DFT results

r²SCAN+rVV10 predicts that an isolated slab with 12 metal-atom layers built from bulk ferroelectric Pca21 ZrO2 in the (101) orientation (c-axis polarization, per 37 Å² cell: 1 extra F⁻ on the positive side, 1 F in place of O on the negative side) (remark: not checked against measurements) has an average bond length d_avg in cation layer 1 counted from the face on the positive side of the polarization of 2.074 angstrom, an average bond length d_avg in cation layer 2 counted from the face on the positive side of the polarization of 2.169 angstrom, an average bond length d_avg in cation layer 3 counted from the face on the positive side of the polarization of 2.160 angstrom, an average bond length d_avg in cation layer 4 counted from the face on the positive side of the polarization of 2.151 angstrom, an average bond length d_avg in cation layer 5 counted from the face on the positive side of the polarization of 2.150 angstrom and an average bond length d_avg in cation layer 6 counted from the face on the positive side of the polarization of 2.148 angstrom.
r²SCAN+rVV10 predicts that an isolated slab with 3 metal-atom layers built from bulk ferroelectric Pca21 HfO2 in the (111) orientation (polar axis ∥ c, uncapped, with in-plane lattice relaxation, areas quoted as cut) (remark: not checked against measurements) has an average bond length d_avg in cation layer 1 counted from the face on the positive side of the polarization of 2.101 angstrom, an average bond length d_avg in cation layer 2 counted from the face on the positive side of the polarization of 2.108 angstrom and an average bond length d_avg in cation layer 3 counted from the face on the positive side of the polarization of 2.093 angstrom.
r²SCAN+rVV10 predicts that a substrate-free film of 5 cation planes cut parallel to (110) from a halite-type MgO crystal (Fm-3m) (before adsorption) (remark: not checked against measurements) has a mean nearest-neighbor cation–anion distance in cation layer 1 from the surface (two-face average) of 2.041 angstrom, a mean nearest-neighbor cation–anion distance in cation layer 2 from the surface (two-face average) of 2.078 angstrom and a mean nearest-neighbor cation–anion distance in cation layer 3 from the surface (two-face average) of 2.100 angstrom.
r²SCAN+rVV10 predicts that a (110) slab in vacuum with 4 cation layers cleaved from bulk α-PbO2-type SnO2 (space group Pbcn) (4.7 x 5.7 x 5.2 Å reference cell for hkl, uncovered surfaces) (remark: not checked against measurements) has a mean nearest-neighbor cation–anion distance in cation layer 1 from the surface (two-face average) of 2.047 angstrom and a mean nearest-neighbor cation–anion distance in cation layer 2 from the surface (two-face average) of 2.059 angstrom.
r²SCAN+rVV10 gives brookite TiO2(100) (Pbca, free-standing slab, 6 cation layers) (indexed with a = 9.2 Å, b = 5.4 Å, c = 5.1 Å, O adatoms in a peroxo configuration, 1 per 28 Å² cell on each face) (remark: not checked against measurements) a mean nearest-neighbor cation–anion distance in cation layer 1 from the surface (two-face average) of 1.907 angstrom, a mean nearest-neighbor cation–anion distance in cation layer 2 from the surface (two-face average) of 1.942 angstrom and a mean nearest-neighbor cation–anion distance in cation layer 3 from the surface (two-face average) of 1.943 angstrom.
r²SCAN+rVV10 predicts that a free-standing (110) slab of tetragonal (P42/nmc) Hf0.5Zr0.5O2 with 6 cation layers (Miller indices referred to a 3.6 × 3.6 × 5.2 Å cell, alternating Hf and Zr planes, 2 O each replaced by 2 F per surface per 26 Å² cell) (remark: not checked against measurements; it may have no barrier to the lower form; only metastable) has a mean nearest-neighbor cation–anion distance in cation layer 1 from the surface (two-face average) of 2.094 angstrom, a mean nearest-neighbor cation–anion distance in cation layer 2 from the surface (two-face average) of 2.136 angstrom and a mean nearest-neighbor cation–anion distance in cation layer 3 from the surface (two-face average) of 2.150 angstrom.
r²SCAN+rVV10 predicts that a substrate-free film of 10 cation planes cut parallel to (110) from a halite-type GaN crystal (Fm-3m) (before adsorption) (remark: not checked against measurements; it may have no barrier to the lower form; only metastable) has a mean nearest-neighbor cation–anion distance in cation layer 1 from the surface (two-face average) of 2.055 angstrom, a mean nearest-neighbor cation–anion distance in cation layer 2 from the surface (two-face average) of 2.069 angstrom, a mean nearest-neighbor cation–anion distance in cation layer 3 from the surface (two-face average) of 2.112 angstrom, a mean nearest-neighbor cation–anion distance in cation layer 4 from the surface (two-face average) of 2.103 angstrom and a mean nearest-neighbor cation–anion distance in cation layer 5 from the surface (two-face average) of 2.108 angstrom.
r²SCAN+rVV10 gives a free-standing (0001) film of 7 cation layers cut from wurtzite (P63mc) AlN (2×2 cell, with 3 × (OH⁻ added on the positive face and H⁺ added on the negative face) per 33 Å² cell) (remark: not checked against measurements) an average bond length d_avg in cation layer 1 counted from the face on the positive side of the polarization of 1.937 angstrom, an average bond length d_avg in cation layer 2 counted from the face on the positive side of the polarization of 1.878 angstrom, an average bond length d_avg in cation layer 3 counted from the face on the positive side of the polarization of 1.891 angstrom, an average bond length d_avg in cation layer 4 counted from the face on the positive side of the polarization of 1.890 angstrom, an average bond length d_avg in cation layer 5 counted from the face on the positive side of the polarization of 1.890 angstrom and an average bond length d_avg in cation layer 6 counted from the face on the positive side of the polarization of 1.891 angstrom.